{"formula": "Ti3AsN2", "sg": "P63/mmc", "xc": "r2SCAN", "Ti 3d partial density of states at the Fermi level per eV per Ti atom": 0.95, "As 4s partial density of states at the Fermi level per eV per As atom": 0.018, "As 4p partial density of states at the Fermi level per eV per As atom": 0.20, "N 2p partial density of states at the Fermi level per eV per N atom": 0.19}
{"formula": "hollandite KIr4O8", "sg": "C2/m", "xc": "r2SCAN", "principal component of the electric field gradient at the potassium site [×10²¹ V/m²]": 7.68, "electric field gradient asymmetry η at the potassium nucleus": 0.20, "absolute value of eQV_zz/h at the potassium nucleus [MHz]": 11.2, "highest K NQR frequency [MHz]": 5.63}